Computed values

N on S's site in Ag2GeTeS2 (Imm2) (in the growth that favours it most) was studied in r2SCAN+rVV10 with HSE06 band edges, where its formation energy with the Fermi level at midgap equals 2.95 eV.

The point defect K_Ba in BaCu₂O₂ (I4₁/amd) (at the defect's most favorable μ limit) was studied in r2SCAN with HSE06 band edges, where its formation energy with the Fermi level at midgap equals -0.51 eV.

Within r2SCAN+rVV10 with HSE06 band edges, Al on Be's site in Hg2BeTe3 (Cmc21) (in the growth that favours it most) is found to have a formation energy with the Fermi level at midgap of 0.21 eV.

Within r2SCAN+rVV10 with HSE06 band edges, C vacancy in C20H10F2N2O2 (P-1) (site 2i at 0.31 0.57 0.87, in equilibrium with the phases into which the crystal would decompose) is found to have a formation energy with the Fermi level at midgap of 0.82 eV.

Within r2SCAN with HSE06 band edges, the point defect Co_Zr in Ca₂ZrO₄ (Pbam) (at the defect's most favorable μ limit) (remark: further charges may be stable) is found to have a formation energy with the Fermi level at midgap of 0.66 eV.

The point defect Be_B in huntite-type HoAl₃(BO₃)₄ (lattice site 9e (0.44, 0, 0.5), growth environment where the defect forms most readily) was studied in r2SCAN with HSE06 band edges (remark: further charges may be stable), where its formation energy with the Fermi level at midgap equals 0.33 eV.

Within r2SCAN with HSE06 band edges, the point defect Zr_Sc in ScAlO₃ perovskite (Pnma) (at the defect's most favorable μ limit) (remark: further charges may be stable) is found to have a formation energy with the Fermi level at midgap of -0.87 eV.

The point defect N_S in arsenopyrite-type RuSbS (at the defect's most favorable μ limit) was studied in r2SCAN with HSE06 band edges, where its formation energy with the Fermi level at midgap equals 2.91 eV.